Computed values

When Ba3P4O13 (P1) is calculated with r2SCAN meta-GGA, the effective electron mass at 15° to the [111] direction is 0.49 m_0, the effective electron mass at 14° to the [10−1] direction is 0.50 m_0 and the effective electron mass at 2° to the [1−10] direction is 0.57 m_0.
We ran r²SCAN+rVV10 on Ca4SbNSe (Cmcm, No. 63) and found that its electron mass parallel to the c-axis is 0.28 m_0, its electron effective mass along a is 0.29 m_0 and its me*[010] is 1.0 m_0.